Computed values

Crystal & Case & Functional & Remark & Result \\
\hline
Zn/Ta co-doped rocksalt AlN with 25% Zn and 12.5% Ta on the cation sites & stress-free, one quasi-random Al30Zn12Ta6N48 cell & r2SCAN+rVV10 & this method missed its lab check & total energy difference with respect to the wurtzite phase 305.1 meV per formula unit \\
gas-phase dissociative ionization e⁻ + Ru(acac)2(CO) → Ru(acac)2 + CO⁺ + 2 e⁻ & acac: acetylacetonato & r2SCAN-D4//ωB97X-D3(BJ) & not checked against measurements & thermochemical threshold Eth(0 K) 15.86 eV \\
amorphous oxide of In and Zn in the atomic ratio 2:1 & O atom (bonded to 2 In and 1 Zn; 3.17 Å from the defect) at interstitial H (charge -1; as H on metal; nearest metals Zn at 1.7 Å, In at 2.0 Å, Zn at 2.7 Å, In at 2.8 Å and In at 3.2 Å) & LAK on r2SCAN geometries & such values missed their lab check; a learned potential made the glass; usually not the lowest form at this charge & C_Q(¹⁷O) 2.47 MHz \\
aqueous conversion of [Ta(NO3)(OH)4(H2O)] (distorted octahedral, singlet, ligand bound by 1 O) to [Ta(NO3)(OH)4(H2O)] (pentagonal bipyramidal, singlet, ligand bound by 2 O) & ligand, in any protonation state: nitrate & ωB97M-V/SMD//B3LYP-D4 with no outer waters & not checked against measurements & standard Gibbs energy change (ΔG°, 25 °C) -2.2 kJ/mol \\